Simulation summary

Formula; Theory; Remark; Transition-state energy relative to the adsorbed reactant [eV]; Energy of the activated complex relative to the reactant in the gas phase [eV]
reaction Mo((CH3)3CN)2(N(CH3)2)2* → Mo(CH3C(CH2)(CH3)N)((CH3)3CN)(N(CH3)2)2* + H* on Mo(110); optB88-vdW//rev-vdW-DF2; the same calculation in rev-vdW-DF2 missed its lab check; 0.86; -3.82